{"compound": "WTa₃C₃", "space_group": "#160", "method": "r2SCAN", "density of states N(E) averaged over approximately E_F ± 0.2 eV [states/eV per atom]": 0.447}
{"compound": "V₂ZrSiC₄", "space_group": "#156", "system": "on the lattice of ZrMo2SiC4", "method": "r2SCAN+SOC", "density of states N(E) averaged over approximately E_F ± 0.2 eV [states/eV per atom]": 0.306, "maximum local spin moment [μ_B]": 1.089, "largest orbital moment magnitude on any atom [μ_B]": 0.021}
{"compound": "Sc4PtNi2Al", "space_group": "R-3m", "system": "-1.5% biaxial strain in the (0001) plane, other dimensions held", "method": "HSE06", "density of states N(E) averaged over approximately E_F ± 0.2 eV [states/eV per atom]": 0.496, "elastic strain energy [meV/atom]": 6.559, "avg. in-plane stress (+ = tension) [GPa]": -4.195}
{"compound": "Sc2Ru4GaSn", "space_group": "P4/mmm", "method": "vdW-DF2", "density of states N(E) averaged over approximately E_F ± 0.2 eV [states/eV per atom]": 1.195}
{"compound": "ZrHf₂Se₅Te", "space_group": "#156", "method": "rev-vdW-DF2", "density of states N(E) averaged over approximately E_F ± 0.2 eV [states/eV per atom]": 0.180}
{"compound": "Zn₅IrZr", "space_group": "#123", "method": "LDA", "density of states N(E) averaged over approximately E_F ± 0.2 eV [states/eV per atom]": 0.396}
{"compound": "InSnAu₂Co", "space_group": "#156", "method": "PBEsol", "density of states N(E) averaged over approximately E_F ± 0.2 eV [states/eV per atom]": 0.691, "spin polarization near the Fermi level [%]": -47.62, "maximum local spin moment [μ_B]": 0.902}
{"compound": "Pt₆FeCr", "space_group": "#123", "system": "+1.6% biaxial strain in the (110) plane, other dimensions held", "method": "v2-sregTM", "density of states N(E) averaged over approximately E_F ± 0.2 eV [states/eV per atom]": 1.104, "spin polarization near the Fermi level [%]": 29.20, "maximum local spin moment [μ_B]": 3.382}